Computed values

Co2Cu2InAl [P-6m2, hexagonal] by PET-OMat-S (machine-learned potential) → bulk modulus B0 125 GPa
CuAlTe2 [P3m1, trigonal] by PBEsol → bulk modulus B0 55 GPa
InGaAlSb3 [P3m1, trigonal] by PBEsol → bulk modulus B0 49 GPa
GeSi9 [R3m, rhombohedral] by MACE-MPA-0 (machine-learned potential) → bulk modulus B0 84 GPa
MgCu2CoO4 [Pm, monoclinic] by SevenNet-l3i5 (machine-learned potential) → bulk modulus B0 88 GPa
BaSr2Ti3O9 [P-3m1, trigonal] by PBEsol → bulk modulus B0 183 GPa
BiSbSTe2 [R3m, rhombohedral] by PET-MAD-S 1.6+D3(BJ) (machine-learned potential) → bulk modulus B0 35 GPa
GeSi4C5 [Cm, monoclinic] by GFN1-xTB (tight binding) → bulk modulus B0 197 GPa
Cd2PI [P3m1, trigonal] by PET-OMAD-S (machine-learned potential) → bulk modulus B0 31 GPa
Ta2VN3 [P-6m2, hexagonal] by PET-MAD-S 1.6 (machine-learned potential) → bulk modulus B0 298 GPa
wurtzite InSb by PBE+D3 → bulk modulus B0 42 GPa [experiment: InSb (zincblende, F-43m): bulk modulus 46.5 GPa (ultrasonic)]
Ni2SSe [R-3m, rhombohedral] by PBEsol → bulk modulus B0 145 GPa
Zn3PbSn2P6 [P-4m2] by SevenNet-l3i5 (machine-learned potential) → bulk modulus B0 59 GPa
MgCdZn2O4 [Amm2, orthorhombic] by PBEsol+D3 → bulk modulus B0 125 GPa
SrCu2S2 [I4/mmm, tetragonal] by PET-OMat-S (machine-learned potential) → bulk modulus B0 75 GPa
SnSi5C6 [P3m1, trigonal] by PET-OMAD-S+D3(BJ) (machine-learned potential) → bulk modulus B0 202 GPa
Mo [Im-3m, cubic] by rSCAN → bulk modulus B0 275 GPa [experiment: bulk modulus 261.2 GPa]
SnGe [P63mc, hexagonal] by r2SCAN → bulk modulus B0 55 GPa
MgZn3Se4 [P3m1] by SevenNet-l3i5 (machine-learned potential) → bulk modulus B0 52 GPa
Co2MoVSb4 [P-6m2, hexagonal] by PET-OMat-S (machine-learned potential) → bulk modulus B0 124 GPa
LiAuS2 [Pnnm, orthorhombic] by PBEsol → bulk modulus B0 43 GPa
NaMgHI2 [P2/m, monoclinic] by SevenNet-0+D3(BJ) (machine-learned potential) → bulk modulus B0 30 GPa
HgZn4S3Se2 [Cm] by Stillinger-Weber (force field) → bulk modulus B0 77 GPa
rock-salt HfC [Fm-3m] by LDA → bulk modulus B0 268 GPa [experiment: bulk modulus 242 GPa (B1 NaCl, 298 K)]